First-principles data

* free pair of neutral aluminum and manganese atoms, projectile: Al, target: Mn at rest, energy: lab frame, scattering: classical, potential: repulsive part, state: lowest found: scalar-relativistic r2SCAN (remark: not checked against measurements) Sn at 149 eV 196 eV Å², Sn at 447 eV 341 eV Å², Sn at 1491 eV 520 eV Å², Sn at 4473 eV 709 eV Å²
* an isolated pair of neutral Fe and Tl atoms, lowest electronic state found, classical scattering by the repulsive part of the potential, Tl striking Fe at rest, by laboratory energy: scalar-relativistic r2SCAN (remark: not checked against measurements) Sn at 466 eV 745 eV Å², Sn at 1398 eV 1390 eV Å², Sn at 4660 eV 2580 eV Å², Sn at 13979 eV 4290 eV Å²
* free pair of neutral gallium and rhenium atoms, projectile: Ga, target: Re at rest, energy: lab frame, scattering: classical, potential: repulsive part, state: lowest found: scalar-relativistic r2SCAN (remark: not checked against measurements) Sn at 137 eV 246 eV Å², Sn at 412 eV 472 eV Å², Sn at 1374 eV 897 eV Å², Sn at 4123 eV 1520 eV Å²
* an isolated pair of neutral Ag and Hg atoms, lowest electronic state found, classical scattering by the repulsive part of the potential, Hg striking Ag at rest, by laboratory energy: scalar-relativistic r2SCAN (remark: not checked against measurements) Sn at 286 eV 749 eV Å², Sn at 858 eV 1460 eV Å², Sn at 2860 eV 2790 eV Å², Sn at 8579 eV 4720 eV Å²
* free pair of neutral helium and iridium atoms, projectile: Ir, target: He at rest, energy: lab frame, scattering: classical, potential: repulsive part, state: lowest found: scalar-relativistic r2SCAN (remark: not checked against measurements) Sn at 4902 eV 327 eV Å², Sn at 14707 eV 533 eV Å², Sn at 49023 eV 780 eV Å², Sn at 147069 eV 940 eV Å²
* free pair of neutral sulfur and osmium atoms, projectile: Os, target: S at rest, energy: lab frame, scattering: classical, potential: repulsive part, state: lowest found: scalar-relativistic r2SCAN (remark: not checked against measurements) Sn at 693 eV 675 eV Å², Sn at 2080 eV 1300 eV Å², Sn at 6934 eV 2330 eV Å², Sn at 20801 eV 3580 eV Å²
* free pair of neutral phosphorus and zinc atoms, projectile: P, target: Zn at rest, energy: lab frame, scattering: classical, potential: repulsive part, state: lowest found: scalar-relativistic r2SCAN (remark: not checked against measurements) Sn at 147 eV 194 eV Å², Sn at 442 eV 346 eV Å², Sn at 1474 eV 599 eV Å², Sn at 4421 eV 839 eV Å²
* free pair of neutral neon and lutetium atoms, projectile: Ne, target: Lu at rest, energy: lab frame, scattering: classical, potential: repulsive part, state: lowest found: scalar-relativistic r2SCAN (remark: not checked against measurements) Sn at 112 eV 67.1 eV Å², Sn at 335 eV 119 eV Å², Sn at 1115 eV 208 eV Å², Sn at 3346 eV 310 eV Å²
* free pair of neutral magnesium and zirconium atoms, projectile: Mg, target: Zr at rest, energy: lab frame, scattering: classical, potential: repulsive part, state: lowest found: scalar-relativistic r2SCAN (remark: not checked against measurements) Sn at 127 eV 157 eV Å², Sn at 380 eV 258 eV Å², Sn at 1266 eV 418 eV Å², Sn at 3799 eV 583 eV Å²
* an isolated pair of neutral C and Cl atoms, lowest electronic state found, classical scattering by the repulsive part of the potential, C striking Cl at rest, by laboratory energy: scalar-relativistic r2SCAN (remark: not checked against measurements) Sn at 134 eV 102 eV Å², Sn at 402 eV 161 eV Å², Sn at 1339 eV 214 eV Å², Sn at 4016 eV 244 eV Å²
* an isolated pair of neutral Mn and As atoms, lowest electronic state found, classical scattering by the repulsive part of the potential, Mn striking As at rest, by laboratory energy: scalar-relativistic r2SCAN (remark: not checked against measurements) Sn at 173 eV 314 eV Å², Sn at 520 eV 583 eV Å², Sn at 1733 eV 1000 eV Å², Sn at 5200 eV 1520 eV Å²
* free pair of neutral yttrium and xenon atoms, projectile: Xe, target: Y at rest, energy: lab frame, scattering: classical, potential: repulsive part, state: lowest found: scalar-relativistic r2SCAN (remark: not checked against measurements) Sn at 248 eV 725 eV Å², Sn at 743 eV 1300 eV Å², Sn at 2477 eV 2290 eV Å², Sn at 7430 eV 3650 eV Å²